First-principles data

According to HSE06, the (V_Si–V_C) defect complex in 4H-silicon carbide (4H polytype, charge -3, spin 1/2, on the hexagonal site of C and the quasi-cubic site of Si, about Cs symmetry, nucleus: Si with 3 C at 1.87 to 1.90 Å, with the most spin) has a Voronoi atomic spin population ρ of 0.396 electrons, a s contribution to the site's PAW-sphere spin magnetisation of 0.048 electrons, a spin-up minus spin-down p occupation in the atom's PAW sphere of 0.150 electrons and a d-orbital spin population in the atom's PAW sphere of 0.001 electrons.

According to HSE06, the Se_Si defect in Si (silicon) (charge +1, spin 1/2, about Td symmetry, nucleus: Si with 4 Si at 2.34 to 2.36 Å, 2.34 Å from the atom with the most spin, mean of 12 alike) has a Voronoi atomic spin population ρ of 0.008 electrons, a s contribution to the site's PAW-sphere spin magnetisation of -0.001 electrons, a spin-up minus spin-down p occupation in the atom's PAW sphere of -0.002 electrons and a d-orbital spin population in the atom's PAW sphere of 0.002 electrons.

At the DD-PBE0 on HSE06 geometries level, the Co_Hf defect in monoclinic hafnia (charge 0, spin 5/2, about C1 symmetry, nucleus: Hf with 7 O at 2.04 to 2.24 Å, 3.78 Å from the atom with the most spin) (remark: a lower, rearranged state exists) shows a Voronoi atomic spin population ρ of 0.009 electrons.

According to r2SCAN on HSE06 geometries, the B_Si defect in sinoite (disilicon dinitride oxide) (charge +1, spin 1, about C1 symmetry, nucleus: Si with 1 O at 1.60 Å and 3 N at 1.70 to 1.82 Å, 1.82 Å from the atom with the most spin) has a Voronoi atomic spin population ρ of -0.007 electrons.

At the HSE06 level, the (P_Si–C_Si) defect complex in β-silicon nitride (charge 0, spin 1/2, about C1 symmetry, nucleus: P with 4 N at 1.54 to 1.69 Å, part of the defect, 3.36 Å from the atom with the most spin) shows a Voronoi atomic spin population ρ of 0.005 electrons, a spin-up minus spin-down p occupation in the atom's PAW sphere of 0.001 electrons and a d-orbital spin population in the atom's PAW sphere of 0.003 electrons.

At the PBEsol on HSE06 geometries level, the Cu_Zr defect in monoclinic zirconium dioxide [P21/c] (charge 0, spin 1/2, about C1 symmetry, nucleus: Zr with 7 O at 2.05 to 2.28 Å, 2.11 Å from the atom with the most spin) shows a Voronoi atomic spin population ρ of -0.008 electrons.

At the PBEsol on HSE06 geometries level, a vacancy of P in zinc-blende GaP [F-43m] (charge 0, spin 1/2, about Cs symmetry, nucleus: Ga with 4 P at 2.36 to 2.37 Å, 3.92 Å from the atom with the most spin, mean of 2 alike) (remark: this charge is never the stable one) shows a Voronoi atomic spin population ρ of 0.014 electrons.

At the PBEsol on HSE06 geometries level, the C_i defect in zinc-blende Si0.5Ge0.5 (an ordered alloy, charge +1, spin 1/2, about C2v symmetry, nucleus: Si with 4 Ge at 2.33 to 2.41 Å, 3.49 Å from the atom with the most spin, mean of 2 alike) (remark: sensitive to the k-mesh) shows a Voronoi atomic spin population ρ of 0.013 electrons.

According to DD-PBE0 on HSE06 geometries, the Nb_Si defect in low quartz (silicon dioxide) (charge -1, spin 1, about C2 symmetry, nucleus: Si with 4 O at 1.58 to 1.63 Å, 3.2 Å from the atom with the most spin, mean of 2 alike) has a Voronoi atomic spin population ρ of 0.006 electrons.

At the r2SCAN on HSE06 geometries level, the Si_Sn defect in cassiterite (stannic oxide) (charge +1, spin 1/2, about C2v symmetry, nucleus: Sn with 6 O at 2.03 to 2.24 Å, 2.24 Å from the atom with the most spin, mean of 2 alike) shows a Voronoi atomic spin population ρ of -0.007 electrons.